Calculated properties

uncovered monoclinic ZrO<sub>2</sub> (-111), reaction Zr(HCOO)3* + HCOOH(g) → Zr(HCOO)4* + H* (on O) at a top Zr atom (originally bonded to 6 O), 1.33 nm^2 surface supercell by HSE06-D3(BJ)//r2SCAN+rVV10 (remark: not checked against measurements; a state may be metastable) -> reaction energy of the ligand's uptake -1.07 eV
ZnF<sub>2</sub>(110) facet, reaction ZnH* + F* + H2(g) → ZnH2* + HF(g) at a top Zn atom (originally bonded to 5 F), 1.65 nm^2 surface supercell by RPBE//r2SCAN+rVV10 (remark: not checked against measurements; a state may be metastable) -> reaction energy of the ligand's uptake 0.94 eV
GaF3(01-12) at its fivefold site, reaction GaCl* + F* + SiCl4(g) → GaCl2* + SiFCl3(g) at a top Ga atom (originally bonded to 5 F), 2.01 nm² cell by r2SCAN+rVV10 (remark: not checked against measurements; a state may be metastable) -> reaction energy of the ligand's uptake -0.30 eV
amorphous HfF4, reaction Hf(CH3)3* + F* + Al(CH3)3(g) → Hf(CH3)4* + AlF(CH3)2(g) at a top Hf atom (originally bonded to 6 F), 1.39 nm² cell by HSE06-D3(BJ)//r2SCAN+rVV10 (remark: not checked against measurements; one site of one small amorphous model) -> reaction energy of the ligand's uptake 0.95 eV
fluorinated wurtzite ZnO(10-10), with 11.9 F per nm², reaction Zn* + F* + HCl(g) → ZnCl* + HF(g) at a top Zn atom (originally bonded to 4 F and 1 O), 1.34 nm² cell by r2SCAN+rVV10 (remark: not checked against measurements; the surface is metastable, as it has a lower form) -> reaction energy of the ligand's uptake -0.58 eV
amorphous Al<sub>2</sub>O<sub>3</sub> with an unpassivated surface, reaction Al(CH3COO)2* + CH3COOH(g) → Al(CH3COO)3* + H* (on O) at a top Al atom (originally bonded to 3 O), 1.11 nm^2 surface supercell by RPBE//r2SCAN+rVV10 (remark: not checked against measurements; one patch of a glass that a learned potential made) -> reaction energy of the ligand's uptake -0.36 eV
unfunctionalized hexagonal La<sub>2</sub>O<sub>3</sub>(0001), reaction La* + CH3OH(g) → La(OCH3)* + H* (on O) at a top La atom (originally bonded to 6 O), 1.20 nm^2 surface supercell by HSE06-D3(BJ)//r2SCAN+rVV10 (remark: not checked against measurements) -> reaction energy of the ligand's uptake -1.11 eV
CoCl<sub>2</sub>(10-14) facet, reaction Co(Me2amd)* + Cl* + H(Me2amd)(g) → Co(Me2amd)2* + HCl(g) (Me2amd = N,N'-dimethylacetamidinate) at a top Co atom (originally bonded to 5 Cl), 1.49 nm^2 surface supercell by r2SCAN+rVV10 (remark: not checked against measurements; another spin state is close in energy) -> reaction energy of the ligand's uptake 0.41 eV
amorphous-state AlF<sub>3</sub>, reaction Al(HCOO)* + F* + HCOOH(g) → Al(HCOO)2* + HF(g) at a top Al atom (originally bonded to 5 F), 1.39 nm^2 surface supercell by RPBE//r2SCAN+rVV10 (remark: not checked against measurements; a state may be metastable; one site of one small amorphous model) -> reaction energy of the ligand's uptake 0.62 eV
fluorinated bixbyite In2O3(111), with 3.4 F per nm², reaction In(hfac)2* + F* + Hhfac(g) → In(hfac)3* + HF(g) at a top In atom (originally bonded to 3 O and 3 F), 1.78 nm² cell by RPBE//r2SCAN+rVV10 (remark: not checked against measurements; a state may be metastable) -> reaction energy of the ligand's uptake 0.96 eV
α-cristobalite SiO<sub>2</sub>(101) with an F coverage of 4.9 nm⁻², reaction Si* + F* + CF3COOH(g) → Si(CF3COO)* + HF(g) at a top Si atom (originally bonded to 3 O and 1 F), 1.63 nm^2 surface supercell by rev-vdW-DF2//r2SCAN+rVV10 (remark: not checked against measurements) -> reaction energy of the ligand's uptake 0.54 eV
bare rutile SnO2(110), reaction Sn(acac)* + Hacac(g) → Sn(acac)2* + H* (on O) at a top Sn atom (originally bonded to 5 O), 1.29 nm² cell by RPBE//r2SCAN+rVV10 (remark: not checked against measurements; a state may be metastable; sensitive to the slab's thickness) -> reaction energy of the ligand's uptake 1.07 eV
a-HfO<sub>2</sub> with an areal fluorine density of 6.7×10¹⁴ cm⁻², reaction Hf(CH3)3* + F* + CH4(g) → Hf(CH3)4* + HF(g) at a top Hf atom (originally bonded to 5 F and 1 O), 1.19 nm^2 surface supercell by rev-vdW-DF2//r2SCAN+rVV10 (remark: not checked against measurements; a state may be metastable; one patch of a glass that a learned potential made; the surface is metastable, as it has a lower form) -> reaction energy of the ligand's uptake 3.27 eV
AlN(0001), with three F for every four top Al atoms, reaction Al* + F* + SiCl4(g) → AlCl* + SiFCl3(g) at a top Al atom (originally bonded to 3 N and 3 F), 1.33 nm^2 surface supercell by ωB97M-V//r2SCAN+rVV10 (remark: not checked against measurements; the polar slab has an unscreened field) -> reaction energy of the ligand's uptake -0.59 eV
β-ZrF4(-111), reaction Zr(CO)* + CO(g) → Zr(CO)2* at a top Zr atom (originally bonded to 6 F), 1.80 nm² cell by rev-vdW-DF2//r2SCAN+rVV10 (remark: not checked against measurements; a state may be metastable) -> reaction energy of the ligand's uptake -0.01 eV
amorphous-state AlOF, reaction Al* + F* + Al(CH3)3(g) → Al(CH3)* + AlF(CH3)2(g) at a top Al atom (originally bonded to 4 F and 2 O), for a reconstructed variant of the surface, lateral cell area 1.39 nm² by rev-vdW-DF2//r2SCAN+rVV10 (remark: not checked against measurements; one site of one small amorphous model) -> reaction energy of the ligand's uptake -0.01 eV
LaF<sub>3</sub>(0001) facet, reaction LaH* + F* + SiH4(g) → LaH2* + SiH3F(g) at a top La atom (originally bonded to 9 F), 1.33 nm^2 surface supercell by HSE06-D3(BJ)//r2SCAN+rVV10 (remark: not checked against measurements) -> reaction energy of the ligand's uptake 1.23 eV
YF3(010), reaction Y(NMe2)2* + F* + HNMe2(g) → Y(NMe2)3* + HF(g) at a top Y atom (originally bonded to 8 F), 1.66 nm² cell by RPBE//r2SCAN+rVV10 (remark: not checked against measurements; a state may be metastable) -> reaction energy of the ligand's uptake 3.83 eV
Ir(111) with a single adatom, reaction IrCl2(CO)* + CO(g) → IrCl2(CO)2* at the added Ir atom (originally bonded to 3 Ir), 1.59 nm^2 surface supercell by r2SCAN+rVV10 (remark: not checked against measurements; a state may be metastable) -> reaction energy of the ligand's uptake -1.87 eV
CdF2(111), reaction Cd* + F* + CH4(g) → Cd(CH3)* + HF(g) at a top Cd atom (originally bonded to 7 F), 1.50 nm² cell by HSE06-D3(BJ)//r2SCAN+rVV10 (remark: not checked against measurements; a state may be metastable) -> reaction energy of the ligand's uptake 1.91 eV
NiCl2(10-14), reaction Ni* + N2H4(g) → Ni(N2H4)* at a top Ni atom (originally bonded to 5 Cl), 1.44 nm² cell by rev-vdW-DF2//r2SCAN+rVV10 (remark: not checked against measurements) -> reaction energy of the ligand's uptake -1.30 eV
amorphous-state HfOF<sub>2</sub>, reaction Hf(CH3)3* + F* + Al(CH3)3(g) → Hf(CH3)4* + AlF(CH3)2(g) at a top Hf atom (originally bonded to 6 F), 1.39 nm^2 surface supercell by r2SCAN+rVV10 (remark: not checked against measurements; one site of one small amorphous model) -> reaction energy of the ligand's uptake 0.44 eV
bare CaO(100) surface, reaction Ca(acac)* + Hacac(g) → Ca(acac)2* + H* (on O) at a top Ca atom (originally bonded to 5 O), 1.37 nm^2 surface supercell by r2SCAN+rVV10 (remark: not checked against measurements) -> reaction energy of the ligand's uptake -2.17 eV
β-ZrF4(100), reaction Zr(CH3)3* + F* + CH4(g) → Zr(CH3)4* + HF(g) at a top Zr atom (originally bonded to 6 F), 1.54 nm² cell by rev-vdW-DF2//r2SCAN+rVV10 (remark: not checked against measurements) -> reaction energy of the ligand's uptake 2.97 eV
CuCl<sub>2</sub>(001) facet, reaction Cu* + pyridine(g) → Cu(py)* (py = pyridine) at a top Cu atom (originally bonded to 4 Cl), 1.67 nm^2 surface supercell by RPBE//r2SCAN+rVV10 (remark: not checked against measurements; a lower magnetic state may exist; a state may be metastable; its electronic state is in doubt) -> reaction energy of the ligand's uptake 0.25 eV
CuI(110) facet, reaction Cu* + CO(g) → Cu(CO)* at a top Cu atom (originally bonded to 3 I), 1.52 nm^2 surface supercell by ωB97M-V//r2SCAN+rVV10 (remark: not checked against measurements) -> reaction energy of the ligand's uptake -0.55 eV
SrF<sub>2</sub>(111) facet, reaction Sr(Me2amd)* + F* + H(Me2amd)(g) → Sr(Me2amd)2* + HF(g) (Me2amd = N,N'-dimethylacetamidinate) at a top Sr atom (originally bonded to 7 F), 1.29 nm^2 surface supercell by RPBE//r2SCAN+rVV10 (remark: not checked against measurements) -> reaction energy of the ligand's uptake 2.12 eV
(111)-oriented bixbyite Y<sub>2</sub>O<sub>3</sub> with a clean surface, reaction Y* + H(Me2amd)(g) → Y(Me2amd)* + H* (on O) (Me2amd = N,N'-dimethylacetamidinate) at a top Y atom (originally bonded to 5 O), 1.94 nm^2 surface supercell by r2SCAN+rVV10 (remark: not checked against measurements; a state may be metastable) -> reaction energy of the ligand's uptake -2.13 eV
fluorinated β-Ga2O3(010), with 11.6 F per nm², reaction Ga* + F* + HCl(g) → GaCl* + HF(g) at a top Ga atom (originally bonded to 3 F and 2 O), 1.37 nm² cell by r2SCAN+rVV10 (remark: not checked against measurements; the surface is metastable, as it has a lower form) -> reaction energy of the ligand's uptake -0.38 eV
MgCl<sub>2</sub>(10-14) facet, reaction Mg* + CH3CN(g) → Mg(CH3CN)* at a top Mg atom (originally bonded to 5 Cl), 1.56 nm^2 surface supercell by RPBE//r2SCAN+rVV10 (remark: not checked against measurements) -> reaction energy of the ligand's uptake -0.47 eV
m-ZrO<sub>2</sub>(-111) fluorinated to 18.0 F per nm², reaction Zr* + F* + C2H6(g) → Zr(C2H5)* + HF(g) at a top Zr atom (originally bonded to already come out onto the surface, 6.4 Å from its site, and has 6 F), for a reconstructed variant of the surface, lateral cell area 1.33 nm² by rev-vdW-DF2//r2SCAN+rVV10 (remark: not checked against measurements; includes a rearrangement of the surface; the surface has many rebuilt forms, and lower ones may exist; the surface is metastable, as it has a lower form) -> reaction energy of the ligand's uptake 2.67 eV
Mo(110) with a single adatom, reaction Mo* + CO(g) → Mo(CO)* at the added Mo atom (originally bonded to 4 Mo), 1.75 nm^2 surface supercell by rev-vdW-DF2//r2SCAN+rVV10 (remark: not checked against measurements) -> reaction energy of the ligand's uptake -2.20 eV